Calculations on selenium-site tellurium (TeSe) in Y4AsSe3 (Pm-3m, #221) (1 in 12) with r2SCAN+SOC yield an electronic density of states near the Fermi level (within about 0.4 eV) of 0.434 states/eV per atom.

With vdW-DF2, we obtain for Cd4LaZn (Pmma, #51) an electronic density of states near the Fermi level (within about 0.4 eV) of 0.434 states/eV per atom.

Calculations on palladium-site molybdenum (MoPd) in cubic PdSe2 (1 in 8) with HISS yield an electronic density of states near the Fermi level (within about 0.4 eV) of 0.422 states/eV per atom.

Calculations on a neutral lanthanum vacancy (VLa) (site 3 of 3) in La3Ti4O12 (Amm2, #38) (38-atom cell) with HISS yield an electronic density of states near the Fermi level (within about 0.4 eV) of 0.346 states/eV per atom.